Calculated properties

Compound & Space group & Case & Theory & Remark & Result \\
\hline
Ga$_6$InP$_7$ & P1 & germanium-on-gallium substitution (site 2 of 3), 1 in 12 & WC & doubtful: it includes the strain energy of another functional's geometry & substitution energy 1.48 eV \\
LaBaNO & R3m & (11$\bar{2}$0) surface, 11.3 Å film & vdW-DF & - & ionization energy 1.68 eV \\
CoW & R$\bar{3}$m & (11$\bar{2}$0) surface, 5.4 Å film & DFT-HSE06 & - & work function 4.22 eV \\
Cu$_3$YSr$_2$O$_6$ & - & (101) slab, about 11 Å thick (on the ordered crystal's own axes), with Au for the outermost Cu & HSE12 & - & computed band gap 0.00 eV \\
AlAgTe$_2$ & I$\bar{4}$2d & bismuth-on-silver substitution, 1 in 8 & DFT-PBEsol & - & substitution energy 1.72 eV \\
BiSrCs & P4/nmm & - & SCAN+rVV10 & - & computed smallest direct gap 1.101 eV \\
CoFe$_2$Ge & P4/mmm & neutral vacancy on the iron sublattice, 32-atom cell, from the pure elements & PET-OMat-S (machine-learned potential) & - & formation energy 1.09 eV \\
Al$_8$Mo$_2$TaTi & Imm2 & neutral vacancy on the aluminum sublattice (next to 8 Al, 2 Mo, 1 Ta and 1 Ti), 36-atom cell, from the pure elements & DFT-PBEsol & - & formation energy 1.39 eV \\
InTi$_4$N$_2$S & P$\bar{6}$m2 & cadmium-on-indium substitution, 1 in 4 & DFT-PBEsol & - & substitution energy 0.24 eV \\
AgYMg$_2$ & F$\bar{4}$3m & (110) surface, 12.4 Å film & DFT-HSE06 & doubtful: it includes the strain energy of another functional's geometry & surface energy 0.93 J/m2 \\
YInGaN3 & - & (100) film, about 11 Å thick (on the ordered crystal's own axes) & DFT-PBEsol & - & lattice constant a 5.389 Å; lattice constant b 6.118 Å; mean distance to the nearest neighbour 1.987 Å; height between the outermost atoms 9.094 Å \\
Zn$_2$RuSc$_2$ & I4/mmm & - & r²SCAN-L & - & density of states within about 0.4 eV of the Fermi level 0.386 states/eV per atom \\